Calculations on Sc2TiC2Bi2 in R-3m with r2SCAN+D4 yield an average volume per atom of 18.8 Å3/atom.
With DFT (r2SCAN), we obtain for YScMg14 in Cm an average volume per atom of 23.5 Å3/atom.
With hybrid DFT (HSE06), we obtain for La2(CN2)3 in R-3c an average volume per atom of 19.3 Å3/atom.
With DFT (r2SCAN), we obtain for WNiB in P-62m an average volume per atom of 10.3 Å3/atom.
Calculations on LuSc22MoSe24S24 in P1 with DFT (r2SCAN) yield an average volume per atom of 21.5 Å3/atom.
With DFT (r2SCAN), we obtain for Ba3SnSi2O8 in C2 an average volume per atom of 16.0 Å3/atom.
With DFT (r2SCAN), we obtain for Ti11Ta7Sn9C12 in Cm an average volume per atom of 14.5 Å3/atom.
With DFT (r2SCAN), we obtain for Y5RhSn4 in Cmcm an average volume per atom of 26.6 Å3/atom.
Calculations on Ba2Sc2O5 in Pbcm with DFT (r2SCAN) yield an average volume per atom of 16.3 Å3/atom.
Calculations on SrMgBe4N4 in P4cc with hybrid DFT (HSE06) yield an average volume per atom of 12.0 Å3/atom.
Calculations on Cu2HgIn2S5 in Cm with DFT (r2SCAN) yield an average volume per atom of 22.1 Å3/atom.
With DFT (r2SCAN), we obtain for Lu15Co16Ni17 in F-43m an average volume per atom of 14.4 Å3/atom.
With r2SCAN+D4, we obtain for Ga6ThTe8 in P-3m1 an average volume per atom of 31.7 Å3/atom.
With hybrid DFT (HSE06), we obtain for Li10Mg4O9 in P4_2/nmc an average volume per atom of 9.4 Å3/atom.
Calculations on Y2Be2O5 in C2/c with DFT (r2SCAN) yield an average volume per atom of 10.2 Å3/atom.
Calculations on Hf9N10H2 in P-1 with DFT (r2SCAN) yield an average volume per atom of 11.2 Å3/atom.